First-principles data

Within r2SCAN, a neutral Ni-on-Pd antisite in RhPdNiAl in F-43m (32-atom cell) is found to have a mean outward displacement of first-shell atoms from the defect site of -0.079 Å and a largest atomic shift in the host crystal of 0.090 Å. A neutral Co vacancy (next to 6 Co, 4 Cu and 2 Ni) in Co4NiCu3 in R-3m (32-atom cell) was studied in r2SCAN, where its mean outward displacement of first-shell atoms from the defect site equals -0.030 Å and its largest atomic shift in the host crystal equals 0.055 Å. A neutral Cu-on-Ru antisite defect (Cu_Ru) in tetragonal RuCu3Al4 in P4/mmm (32-site supercell) was studied in r2SCAN, where its mean outward displacement of first-shell atoms from the defect site equals 0.017 Å and its largest atomic shift in the host crystal equals 0.019 Å. A neutral Cu vacancy (V_Cu) (site 1 of 2) in orthorhombic Y2Cu3Si in Fmmm (36-site supercell) was studied in r2SCAN, where its mean outward displacement of first-shell atoms from the defect site equals 0.067 Å and its largest atomic shift in the host crystal equals 0.069 Å. A neutral Sn vacancy (V_Sn) (site 2 of 2) in trigonal Zr2TiSn2Se10 in P3m1 (45-site supercell) was studied in r²SCAN+D3(BJ), where its mean outward displacement of first-shell atoms from the defect site equals -0.266 Å and its largest atomic shift in the host crystal equals 1.997 Å. A neutral Zn vacancy (V_Zn) (site 3 of 3) in monoclinic ordered Cd0.25Zn0.75Se in Cm (32-site supercell) was studied in r2SCAN, where its mean outward displacement of first-shell atoms from the defect site equals -0.056 Å and its largest atomic shift in the host crystal equals 0.258 Å. A neutral Al-on-Na antisite defect (Al_Na) in tetragonal Na2H4AlO4Cl in P4/nmm (48-site supercell) was studied in r2SCAN (remark: doubtful: the cell's symmetry or starting geometry may have kept it from a lower structure), where its mean outward displacement of first-shell atoms from the defect site equals -0.482 Å and its largest atomic shift in the host crystal equals 0.672 Å. A neutral Al vacancy (V_Al) in hexagonal Ga2AlN2P in P63mc (36-site supercell) was studied in r2SCAN, where its mean outward displacement of first-shell atoms from the defect site equals 0.391 Å and its largest atomic shift in the host crystal equals 0.471 Å.